| formula | symmetry | system | method | remark | result |
|---|---|---|---|---|---|
| TiSnO<sub>4</sub> (titanium tin oxide) | P-42<sub>1</sub>m, #113 | neutral O vacancy | r2SCAN | - | vacancy-induced change in total magnetic moment 0.00 μ_B |
| Nb<sub>2</sub>BS | P6<sub>3</sub>/mmc, #194 | - | r2SCAN | - | total magnetic moment per atom 0.00 Bohr magnetons per atom |
| Na2CrO4 | Cmcm | - | r2SCAN+U | - | G-modulus 22 GPa; modulus of elasticity in tension 57 GPa |
| Sc36CP12S24 | Pmm2 | no spin | r2SCAN | - | theoretical density 3.49 g/cm^3; cohesive energy E<sub>c</sub> 5.56 eV per atom; total density of states (TDOS) at E<sub>F</sub> 0.41 per eV per atom |
| intermetallic Ti<sub>4</sub>CoPd | P4/mmm, #123 | - | r2SCAN+rVV10 | - | volume 15.0 Å^3/atom |
| Ga<sub>31</sub>AgSb<sub>8</sub>As<sub>24</sub> | R3m, #160 | - | r2SCAN | - | theoretical density 5.39 g/cm^3; signed distance to the hull of all other phases (positive above) 52 meV/atom; cohesive energy E<sub>c</sub> 3.15 eV per atom; total density of states (TDOS) at E<sub>F</sub> 0.12 per eV per atom |
| Sr<sub>2</sub>O<sub>2</sub>F<sub>2</sub> | C2/m, #12 | - | r2SCAN | - | theoretical density 4.38 g/cm^3; signed distance to the hull of all other phases (positive above) 17 meV/atom; cohesive energy E<sub>c</sub> 4.97 eV per atom |
| pyrite-type OsSe<sub>2</sub> | - | - | r2SCAN | - | total magnetic moment per atom 0.00 Bohr magnetons per atom |
| CrMnB<sub>3</sub> (chromium manganese boride) | Cmcm, #63 | (131) surface plane, nonmagnetic calculation | r2SCAN | - | workfunction 5.07 eV |
| Ba<sub>6</sub>Rb<sub>2</sub>Sb<sub>5</sub>HO | I4/mcm, #140 | (001) surface plane | r2SCAN+rVV10 | may be polar | surface energy per unit area 0.50 J/m2 |
| K<sub>2</sub>Zn<sub>3</sub>Se<sub>4</sub> (potassium zinc selenide) | Ibam, #72 | - | r2SCAN+rVV10 | - | theoretical density 4.34 g/cm^3; signed distance to the hull of all other phases (positive above) -5 meV/atom; cohesive energy E<sub>c</sub> 3.02 eV per atom |
| Be2GeSiP4 | I-4 | - | r2SCAN+rVV10 | - | theoretical density 2.97 g/cm^3; signed distance to the hull of all other phases (positive above) 0 meV/atom; cohesive energy E<sub>c</sub> 4.26 eV per atom |